DFT results

formula  case  functional  remark  result
cerium-doped ZrO₂ in the polar Pca2_1 phase, Ce on 6.25% of cation sites  (001) film, -3% epitaxial strain, one Zr₃₀Ce₂O₆₄ SQS supercell  r2SCAN+rVV10  -  mean Bader charge of Ce 2.40 e; mean Bader charge of Zr 2.68 e; mean Bader charge of O -1.33 e
aqueous cleavage of the Si-As bond of SiH2(OH)-AsH2 (a cluster model of arsenic-doped silicon) by water  +3 explicit H2O, pure H2O, direct, no adduct  r2SCAN-D4/SMD//B3LYP-D4  this method missed its lab check; the change with temperature is unreliable  log10 of the Eyring rate per bond in s⁻¹ (80 °C, in pure water) 1.1; log10 of the Eyring rate per bond in s⁻¹ (160 °C, in pure water) 2.0
amorphous Ga-Zn oxide (Ga:Zn = 1:2)  O atom (bonded to 2 Ga and 1 Zn; 2.57 Å from the defect) at interstitial H (charge +1; as a hydroxyl; nearest metals Ga at 2.4 Å, Zn at 2.5 Å, Zn at 2.6 Å, Ga at 2.8 Å and Zn at 3.1 Å)  r2SCAN  not checked against measurements; a learned potential made the glass; without the cell's charged background, about 0.2 eV higher per unit of positive charge; with the core hole its sign may differ  initial-state O 1s binding-energy shift (relative to its element's mean in the defect-free film) 0.38 eV; initial-state O 1s binding-energy shift (relative to the same atom without the defect) 0.15 eV
SOCl₂ precursor or reactant on an unpassivated monoclinic ZrO₂(1̄11) surface  0.75 intact molecules per nm²  ωB97M-V//r2SCAN+rVV10  not checked against measurements; at best metastable, as a reacted form is lower in r2SCAN+rVV10  adsorption energy (negative if bound) -1.14 eV